| compound | symmetry | method | result |
|---|---|---|---|
| tetragonal B1 Pd1 Rh2 Y1 | P4/mmm | r2SCAN meta-GGA | density of states at the Fermi level 0.050 per eV per atom |
| orthorhombic Br2 Cl2 Ni1 Rb2 | Cmmm | r2SCAN+U+rVV10 | mean atomic volume 33.8 Å^3/atom |